formula; space group; case; functional; result; experiment
Ta3Ru2Ir5Cu10; P4/mmm; no spin; PBE; "density 14.23 g/cm^3; E_coh per atom 5.73 eV atom⁻¹; N(EF) 0.44 per eV per atom"; -
sodium arsenide (Na3As); P63/mmc, no. 194; -; HSEsol; E_f -0.48 eV atom⁻¹; formation enthalpy -217.7 kJ/mol
Hg3S4Tl2; C2/c, no. 15; -; r2SCAN+rVV10; E_f -0.29 eV atom⁻¹; -
Ag2Ba3C6S4; R-3m, no. 166; -; r2SCAN+rVV10; net magnetization 0.00 μB/atom; -